Calculated properties

Q: What does derived from VASP (r²SCAN), and from the RPA on the lowest face (on RPBE's orbitals, with r²SCAN's relaxation) give for B2 IrAl?
A: The ratio of shear modulus times atomic spacing to surface energy by the RPA is 14.3.

Task: estimate the the study of a defect (r²SCAN, against HSE06's band edges) result for interstitial Si in BaSn3O4 (P-62c).
Answer: defect's formation energy in mid-gap, under the growth that favours it 4.60 eV and interstitial's formation energy in mid-gap, from its element 0.70 eV